{"compound": "wurtzite GaN", "space_group": "P63mc, hexagonal", "system": "manganese atom occupying a gallium lattice site next to a scandium atom occupying a gallium lattice site, +1 charge state, S = 3/2, symmetry close to Cs", "method": "DD-PBE0 on HSE06 geometries", "net spin on all the Ga atoms [electrons]": 0.10, "net spin on all the Mn atoms [electrons]": 2.95, "net spin on all the N atoms [electrons]": -0.06, "net spin on all the Sc atoms [electrons]": 0.01}
{"compound": "β-Ga2O3", "space_group": "C2/m", "system": "In on Ga's site next to a vacancy of O, charge +1, spin 1/2, on the Ga site with 4 O at a mean 1.84 Å and the O site with 3 Ga at a mean 1.91 Å, about Cs symmetry", "method": "DD-PBE0 on HSE06 geometries", "remark": "this charge is never the stable one", "net spin on all the Ga atoms [electrons]": 0.17, "net spin on all the In atoms [electrons]": 0.44, "net spin on all the O atoms [electrons]": 0.39}
{"compound": "α-quartz O2Si", "space_group": "P3221, trigonal", "system": "gallium atom occupying a silicon lattice site next to a germanium atom occupying a silicon lattice site, Q = +1, S = 1, ~C1", "method": "PBEsol on HSE06 geometries", "remark": "not a gapped ground state in this method", "net spin on all the Ga atoms [electrons]": -0.01, "net spin on all the Ge atoms [electrons]": -0.01, "net spin on all the O atoms [electrons]": 2.04, "net spin on all the Si atoms [electrons]": -0.03}